First-principles data

Within DFT-r2SCAN, Ba3ZrTi2O9 in Pmm2 (+3.38% shear strain between [100] and [010]) (remark: doubtful: the cell may not be fully relaxed) is found to have an average nearest-neighbor distance ⟨d_NN⟩ of 2.119 angstrom, a shortest bond length from O to its first coordination sphere of 1.830 angstrom and a distance from oxygen to the furthest atom in its first coordination sphere of 2.140 angstrom.